1. interstitial C near the interface of SiO2 on 4H-SiC(11-20), 4.6 Å into the amorphous SiO2 from interface 2, bonded to 1 O + 1 Si at charge +2, bonded to 1 O + 2 Si at charge -2: HISS (remark: one site in one model; a metastable level in HSE06; includes a wider rearrangement of the stack; its rebonding leaves an atom further out short of a bond; not converged with the cell's size; the same calculation in HSE06 missed its lab check) transition level above valence band of 4H-SiC (+2/+1) 2.04 eV